{"compound": "Na6CdGe2", "space_group": "C2/m", "method": "PET-OMat-S (machine-learned potential)", "K0 [GPa]": 17}
{"compound": "MoRh3Al2", "space_group": "P4/mmm", "method": "GGA-PBEsol", "K0 [GPa]": 240}
{"compound": "Mg2AgAlSe4", "space_group": "I-42m", "method": "MACE-MPA-0 (machine-learned potential)", "K0 [GPa]": 48}
{"compound": "PdPt2Si2", "space_group": "P4/mbm", "method": "GGA-PBEsol", "K0 [GPa]": 217}
{"compound": "Ag2NiAu", "space_group": "Cmmm", "method": "r²SCAN", "K0 [GPa]": 136}
{"compound": "CdHg4SSe4", "space_group": "Imm2", "method": "SevenNet-l3i5 (machine-learned potential)", "K0 [GPa]": 45}
{"compound": "Lu3ScHfN4", "space_group": "Cm", "method": "PET-OMat-S (machine-learned potential)", "K0 [GPa]": 151}
{"compound": "SrCaSCl2", "space_group": "P2/m", "method": "rVV10", "K0 [GPa]": 26}
{"compound": "MgSc6Sn", "space_group": "P-6m2", "method": "GGA-PBEsol", "K0 [GPa]": 62}
{"compound": "SrCa2Zn9", "space_group": "R-3m", "method": "PET-OMat-S (machine-learned potential)", "K0 [GPa]": 49}
{"compound": "GaAl2NP2", "space_group": "Imm2", "method": "HSE", "K0 [GPa]": 111}
{"compound": "PdAu2Cu2Zn2", "space_group": "C2/m", "method": "GGA-PBEsol", "K0 [GPa]": 157}
{"compound": "Mg2OsRuO8", "space_group": "P2", "method": "MACE-MPA-0 (machine-learned potential)", "K0 [GPa]": 113}
{"compound": "TiSiC2", "space_group": "P-4m2", "method": "GGA-PBEsol", "K0 [GPa]": 192}
{"compound": "double perovskite MgLa2HfO6", "method": "GGA-PBEsol", "K0 [GPa]": 149}
{"compound": "WIr2Al", "space_group": "P4/mmm", "method": "GGA-PBEsol", "K0 [GPa]": 298}